Calculated properties

a free-standing (011) film of 4 cation layers cut from polar orthorhombic (Pca21) ZrO2, polar axis c, with 1 × (F⁻ added on the positive face and O replaced by F on the negative face) per 38 Å² cell
functional: r²SCAN+rVV10
remark: not checked against measurements
mean bond length of F bound to 1 cation (at the polarization's positive face): 1.91 Å
mean Bader charge of F bound to 1 cation (at the polarization's positive face): -0.69 e
average bond length of 2-fold coordinated O at the positive polar surface: 1.98 Å
average net atomic charge (Bader) of oxygen with 2 cation neighbors at the polarization's positive face: -1.25 e
average bond length of 3-fold coordinated O at the positive polar surface: 2.11 Å
average net atomic charge (Bader) of oxygen with 3 cation neighbors at the polarization's positive face: -1.29 e